First-principles data

With r²SCAN+D3(BJ), we obtain for C20H14F4O4 (P-1) (at 1 GPa) a lattice constant c of 10.38 Å, a density of 1.700 g/cm³, a mean distance to the nearest neighbour of 1.174 Å, a shortest distance from C to its first shell of neighbours of 1.077 Å and a longest distance from C to its first shell of neighbours of 1.492 Å.